{"formula": "InP", "sg": "F-43m, #216", "case": "ordered alloy with As on 1 of 8 P sites, charge-neutral In8P7As cell with F-43m symmetry, under [111] uniaxial tensile stress, remaining stresses zero", "xc": "RPBE", "true tensile stress (at 1% tensile strain) [GPa]": 0.94, "true tensile stress (at 2.5% tensile strain) [GPa]": 2.29, "true tensile stress (at 5% tensile strain) [GPa]": 4.40, "true tensile stress (at 7.5% tensile strain) [GPa]": 6.25, "true tensile stress (at 10% tensile strain) [GPa]": 7.74, "true tensile stress (at 12.5% tensile strain) [GPa]": 8.71}
{"formula": "Mo", "sg": "Im-3m", "case": "ordered alloy with Mg on 1 of 16 Mo sites, neutral Mo15Mg cell of symmetry Pm-3m, in tension along [100], other stresses relaxed", "xc": "PBEsol", "true tensile stress (at 15% tensile strain) [GPa]": 25.0}
{"formula": "Cu", "sg": "Fm-3m, #225", "case": "ordered alloy with Ag on 1 of 16 Cu sites, Cu15Ag (neutral, Im-3m), loaded in tension along [110] with the transverse and shear stresses relaxed", "xc": "r2SCAN", "true tensile stress (at 1% tensile strain) [GPa]": 1.34, "true tensile stress (at 2.5% tensile strain) [GPa]": 2.85, "true tensile stress (at 5% tensile strain) [GPa]": 4.41, "true tensile stress (at 6.2% tensile strain) [GPa]": 4.70, "true tensile stress (at 7.5% tensile strain) [GPa]": 4.79, "true tensile stress (at 8.1% tensile strain) [GPa]": 4.74}
{"formula": "Ru", "sg": "P63/mmc, #194", "case": "ordered alloy with Mo on 1 of 16 Ru sites, charge-neutral Ru15Mo cell with P-6m2 symmetry, under [0001] uniaxial tensile stress, remaining stresses zero", "xc": "RPBE", "true tensile stress (at 11.2% tensile strain) [GPa]": 39.2, "true tensile stress (at 12.5% tensile strain) [GPa]": 38.5, "true tensile stress (at 15% tensile strain) [GPa]": 35.6}
{"formula": "cubic CuBe", "sg": "Pm-3m, #221", "case": "tensile axis ∥ [110], all other σij = 0", "xc": "PBEsol", "true tensile stress (at 1% tensile strain) [GPa]": 2.11, "true tensile stress (at 2.5% tensile strain) [GPa]": 5.10, "true tensile stress (at 5% tensile strain) [GPa]": 10.2}
{"formula": "cubic CoAl", "sg": "Pm-3m, #221", "case": "uniaxial tension along [111] superimposed on a constant hydrostatic pressure of 4 GPa, other stress components relaxed, stress and strain relative to the hydrostatic state", "xc": "PBEsol", "true tensile stress (at 30% tensile strain) [GPa]": 31.7, "true tensile stress (at 32.5% tensile strain) [GPa]": 31.1}
{"formula": "Ge", "sg": "Fd-3m, #227", "case": "ordered alloy with Mg on 1 of 16 Ge sites, charge-neutral Ge15Mg cell with F-43m symmetry, under [111] uniaxial tensile stress, remaining stresses zero", "xc": "PBEsol", "true tensile stress (at 15% tensile strain) [GPa]": 10.1, "true tensile stress (at 16.2% tensile strain) [GPa]": 10.4, "true tensile stress (at 17.5% tensile strain) [GPa]": 10.4, "true tensile stress (at 20% tensile strain) [GPa]": 10.4, "true tensile stress (at 22.5% tensile strain) [GPa]": 10.2, "true tensile stress (at 25% tensile strain) [GPa]": 9.09}